polar orthorhombic (Pca21) Hf<sub>0.5</sub>Zr<sub>0.5</sub>O<sub>2</sub> with Y on 12.5% of the cation sites and Nb on 12.5% of the cation sites, σ = 0, Hf<sub>12</sub>Zr<sub>12</sub>Y<sub>4</sub>Nb<sub>4</sub>O<sub>64</sub> SQS (one configuration), monodomain, direction 1 = longest axis, direction 3 = +P defined from the fluorite structure by r2SCAN meta-GGA (remark: not checked against measurements) -> piezoelectric constant e33 -1.76 C/m², piezoelectric constant e31 -2.69 C/m², piezoelectric constant e32 -2.06 C/m², piezoelectric constant e15 -0.41 C/m², piezoelectric constant e24 0.77 C/m²
a shorted capacitor of polar (Pca21) HfO2 (001) between Al(111) electrodes, 8 cation planes thick, fcc Al strained to fit the film, abrupt single-domain model, polarization counted from cubic fluorite, planes counted from the interface that the polarization points away from by r²SCAN+rVV10 (remark: not checked against measurements; the electrode is strained by up to 7.3%) -> mean cation Bader charge in cation plane 1 2.58 e, mean cation Bader charge in cation plane 2 2.66 e, mean cation Bader charge in cation plane 3 2.66 e, mean cation Bader charge in cation plane 4 2.66 e, mean cation Bader charge in cation plane 5 2.66 e, mean cation Bader charge in cation plane 6 2.66 e
amorphous HfO2 with 6.7 OH per nm², surface O atom (bonded to H and Hf, and to Al of the adsorbate; donating an H bond to O; 0.1 Å below the adsorbate-free surface's top heavy atom) beside intact adsorbed AlMe3, coverage 0.84 per nm² by r²SCAN ΔSCF on r²SCAN+rVV10 geometries (remark: its lab check passed, but had no case like this; one small patch, and a learned potential made the glass; a bond of the surface opens) -> core-level O 1s binding energy (from the vacuum level of the adsorbate-free surface, calibrated to one measured line) 535.88 eV, core-level O 1s binding-energy shift (relative to the substrate's own line) 1.53 eV, initial-state part of the O 1s shift (relative to the substrate's own line) 0.40 eV, final-state (screening) part of the O 1s shift (relative to the substrate's own line) 1.13 eV
O-site N in amorphous In-Ga mixed oxide ([In]:[Ga] = 3:1), for E<sub>F</sub> at the conduction band minimum and ½N<sub>2</sub> and ½O<sub>2</sub> reservoirs, at the oxygen site formerly bound to gallium at 1.93 and 1.93 Å and indium at 2.13 Å by HISS (remark: a learned potential made the glass; not checked against measurements, and a related check on crystals missed; a single hole may be bound too weakly; one site in one model) -> formation energy (charge 0) 4.59 eV